Simulation summary

1. amine-functionalized monoclinic HfO2(001) bearing 3.8 bridging NH2 and 3.8 bridging OH groups per square nanometer, reaction [C4H9S]* + HfCl4 → Cl* + [C4H9S]HfCl3 at a full inhibitor layer of butanethiol (bound by BuSH + NH2* → C4H9S* + NH3; 3.8 per nm²), less one molecule per cell,, 1.06 nm² cell: optB88-vdW//r²SCAN+rVV10 (remark: not checked against measurements; the slab has a lower form) ΔE_rxn (separated reactants → separated products) 0.69 eV
2. pristine TiN(100), reaction RuCpEt(CO)2 → Ru(C5H5)(CO)2* + Et* (RuCpEt(CO)2 = dicarbonyl(cyclopentadienyl)(ethyl)ruthenium) at a full inhibitor layer of bis(dimethylamino)dimethylsilane (bound by SiMe2(NMe2)2 → SiC4H12N* + C2H6N*; 1.1 per nm²), less one molecule per cell,, 1.78 nm² cell: rev-vdW-DF2//r²SCAN+rVV10 (remark: not checked against measurements) ΔE, separated reactants → adsorbed products -1.48 eV
3. bare W(110) surface, reaction Mo(cht)(CO)3 → C10H7MoO3* + H* (by C-H scission; Mo(cht)(CO)3 = tricarbonyl(cycloheptatriene)molybdenum) at a full inhibitor layer of butanal (bound by butanal → C4H7O* + ½ H2; 4.0 per nm²), 1.48 nm² cell: r²SCAN+rVV10 (remark: not checked against measurements; a product has no bond to the surface, and might desorb) ΔE, separated reactants → adsorbed products -0.24 eV
4. a-SiO2 (4.1 OH/nm²), reaction O-[C3H9Si]* + Al(iBu)3 → O-Al(iBu)2* + [C3H9Si]iBu (Al(iBu)3 = triisobutylaluminium) at a full inhibitor layer of (dimethylamino)trimethylsilane (bound by SiMe3(NMe2) + H* → SiC3H9* + C2H7N; 2.8 per nm²), 1.45 nm² cell: rev-vdW-DF2//r²SCAN+rVV10 (remark: not checked against measurements; one patch of a glass that a learned potential made; the slab has a lower form) ΔE, separated reactants → adsorbed products -0.60 eV, ΔE_rxn (separated reactants → separated products) -0.59 eV
5. bare Ru(0001) surface, reaction MeSO3H → CH3O3S* + H* (by C-H scission; MeSO3H = methanesulfonic acid), 1.01 nm² cell: rev-vdW-DF2//r²SCAN+rVV10 (remark: not checked against measurements) ΔE_r for forming the adsorbed products from the non-interacting reactants, with the surface annealed -1.49 eV